compound & case & functional & remark & log10 rate constant (upper bound, cm3 molecule-1 s-1, 100 °C, high-P limit) & log10 rate constant (upper bound, cm3 molecule-1 s-1, 200 °C, high-P limit) & log10 rate constant (upper bound, cm3 molecule-1 s-1, 300 °C, high-P limit) & log10 rate constant (upper bound, cm3 molecule-1 s-1, 400 °C, high-P limit) \\
\hline
gas-phase proton-transfer reaction MoH2Cl2 + H2 → MoH3Cl + HCl & - & collision-limit rate theory on PBE0-D3(BJ)//ωB97X-D3(BJ) & the same calculation in ωB97M-V missed its lab check on rates; no saddle was found, and the real rate may be far lower & -28.0 & -23.8 & -21.1 & -19.2 \\
gas-phase proton-transfer reaction Sc(OH)2Br + H2O → Sc(OH)3 + HBr & - & collision-limit rate theory on ωB97M-V//ωB97X-D3(BJ) & this method missed its lab check on rates; no saddle was found, and the real rate may be far lower; a structure keeps a stray imaginary mode & -16.7 & -15.1 & -14.1 & -13.4 \\
gas-phase proton-transfer reaction Nb(CH3O)3F2 + CH3OH → Nb(CH3O)4F + HF & - & collision-limit rate theory on PW6B95-D3(BJ)//ωB97X-D3(BJ) & the same calculation in ωB97M-V missed its lab check on rates; no saddle was found, and the real rate may be far lower; a second search found a slower path, over a saddle & -14.0 & -13.2 & -12.7 & -12.3 \\
gas-phase ligand exchange MgCp2 + Al(CH3)3 → Mg(CH3)Cp + Al(CH3)2Cp & - & collision-limit rate theory on CCSD(T)//ωB97X-D3(BJ) & not checked against measurements; no saddle was found, and the real rate may be far lower; one step's saddle wasn't found in DFT & -21.9 & -19.1 & -17.2 & -15.9 \\
gas-phase formation of CuH and Al(CH3)2I from CuI and AlH(CH3)2 via ligand exchange & - & collision-limit rate theory on PBE0-D3(BJ)//ωB97X-D3(BJ) & not checked against measurements; no saddle was found, and the real rate may be far lower; the pair may be trapped as a complex & -10.1 & -10.1 & -10.0 & -10.0 \\
gas-phase proton-transfer reaction AlCl3 + CH3CH2OH → Al(CH3CH2O)Cl2 + HCl & - & collision-limit rate theory on ωB97M-V//ωB97X-D3(BJ) & this method missed its lab check on rates; no saddle was found, and the real rate may be far lower; the pair may be trapped as a complex & -11.6 & -11.2 & -11.0 & -10.8 \\
the gas-phase ligand exchange Sc(C2H5)Cl2 + Zn(C2H5)2 → Sc(C2H5)2Cl + Zn(C2H5)Cl & - & collision-limit rate theory on ωB97M-V//ωB97X-D3(BJ) & not checked against measurements; no saddle was found, and the real rate may be far lower & -18.4 & -16.5 & -15.3 & -14.5 \\
gas-phase protolysis Ir(acac)(CO)2 + (CH3)3CNH2 → Ir((CH3)3CNH)(CO)2 + Hacac & Hacac: acetylacetone (enol), acac: acetylacetonate & collision-limit rate theory on ωB97M-V//ωB97X-D3(BJ) & this method missed its lab check on rates; no saddle was found, and the real rate may be far lower & -26.5 & -22.7 & -20.2 & -18.5 \\